Calculated properties

cubic Co3Si (Pm-3m) by r2SCAN -> mean combined spin moment of each Co atom and the polarization it induces 1.5 μ_B